crystal  space group  case  method  remark  result  experimental value
MgAl2O4 spinel  Fd-3m  -  DFT (r2SCAN)  -  bulk modulus 201 GPa  bulk modulus = 196.9 GPa (spinel, single crystal, 298 K, adiabatic)
LiAlC  Fddd  no spin  DFT (r2SCAN)  -  volume 10.3 Å³/atom  -
MoO3 (molybdenum trioxide)  P63/m  -  r2SCANh  -  formation energy -1.99 eV/atom  MoO3 (orthorhombic MoO3 type, Pnma): formation enthalpy = -180.3 kcal/mol (298 K)
Mn2FeN3  Cmcm  -  DFT (r2SCAN)  -  density 5.46 g/cm³; cohesive energy 4.64 eV/atom; states at Fermi level 0.225 per eV per atom  -
Sc2AlN  Cmcm  -  a learned potential, on a structure that the potential relaxed and DFT didn't  -  volume by a learned potential, on a structure that it relaxed and DFT didn't 15.42 Å³ per atom; formation energy by a learned potential, on a structure that it relaxed and DFT didn't -1.218 eV per atom; energy above rivals by a learned potential, on a structure that it relaxed and DFT didn't 89 meV per atom  -
Ac3BiO  Pm-3m  (100) surface  r2SCAN+rVV10  -  surface energy 0.55 J/m2  -
Ta7WSi16  P3121  (10-10) surface  DFT (PBEsol)  -  work function 4.09 eV  -
Zr3TaN4  Pm-3m  (1 1 0) facet  DFT (PBEsol)  -  work function 2.52 eV  -
BiOTe2  C2  -  HSE06 with spin-orbit coupling  -  computed band gap 0.97 eV  -
Bi2MgO4  P42/mbc  -  a fit to the RPA's screening (on r2SCAN's bands)  -  inverse range of the screening 1.27 Å⁻¹  -
TaFeB  P-62m  -  DFT (r2SCAN)  -  formation energy -0.56 eV/atom  -
CeSc2In9(BO3)12  P312  -  DFT (r2SCAN)  -  formation energy -2.53 eV/atom  -
ScSe2  C2/m  -  the study of doping limits (r2SCAN, against HSE06's band edges)  -  n-type doping limit below the conduction-band bottom 0.05 eV  -
CaLaN3  Cmcm  -  DFT (r2SCAN)  -  magnetic moment 0.00 μB/atom  -
K3SbO  P-1  (0 0 1) facet  r2SCAN+rVV10  -  ionization potential 2.24 eV  -
TaW2Co2NiB3  Pnma  -  DFT (r2SCAN)  -  volume 10.3 Å³/atom  -
Ca4SiS2  Cmcm  (1 3 1) facet  DFT (r2SCAN)  -  surface energy 0.65 J/m2  -
MnCoPtSn  Pmmn  (1 2 2) facet  DFT (r2SCAN)  -  adsorption energy of O by r2SCAN -0.64 eV  -
half-Heusler MgNiSb  F-43m  -  hybrid DFT (HSE06)  -  volume 18.2 Å³/atom  -
SbAs2I9  P1  -  r2SCAN+rVV10  -  magnetic moment 0.00 μB/atom  -
norbergite-type Al3BO6  -  (1 0 1) facet  DFT (r2SCAN)  -  ionization potential 6.97 eV  -
CaNd3Ru4O12  Pm  (1 0 1) facet  DFT (r2SCAN)  -  surface energy 1.58 J/m2  -
NaSr7Al4Nb4O24  P-43m  neutral O vacancy, O-rich  DFT (r2SCAN)  -  formation energy 0.55 eV  -
Ba5Sb2O2  P4/mmm  -  DFT (r2SCAN)  -  formation energy -1.97 eV/atom  -
Cd2BeSiO4  I-42m  -  DFT (PBEsol)  -  density 5.75 g/cm³; energy above competing phases 290 meV/atom; states at Fermi level 0.17 per eV per atom  -
Ni19FeO20  P-1  -  r2SCAN+U  -  magnetic moment 0.00 μB/atom  -
Th5InAs4  R-3m  -  DFT (r2SCAN)  -  density 9.24 g/cm³; energy above competing phases 67 meV/atom; cohesive energy 5.66 eV/atom; states at Fermi level 0.67 per eV per atom  -
Gd3MgHO5  Cmc21  -  DFT (r2SCAN)  the magnetic order is undecided  largest atomic moment 6.87 μB; magnetisation 0.57 T; lead of parallel spins over the best other order -4 meV per magnetic atom  -
Nd6Mg23Si  Fm-3m  -  DFT (r2SCAN)  -  bulk modulus 42 GPa  -
Hf3AsN3  C2/m  -  DFT (r2SCAN)  -  volume 15.7 Å³/atom  -
Sr2CdF6  I4/mmm  -  r2SCAN+rVV10  -  magnetic moment 0.00 μB/atom  -
CuSb  P63/mmc  (10-10) facet  DFT (PBEsol)  -  work function 4.43 eV  -